DFT results

HfWO4 (100) in Pmn21, orthorhombic, 6.1-Å-thick slab; DFT-PBE; theoretical energy gap: 0.3 eV
NbSnS4 in P2/m, sheet, 1 layer; PBE+D3(BJ); average nearest-neighbor distance: 2.499 Å; vertical height h between the lowest and highest atoms: 2.917 Å; lattice parameter a: 3.504 Å; unit cell dimension b: 6.443 Å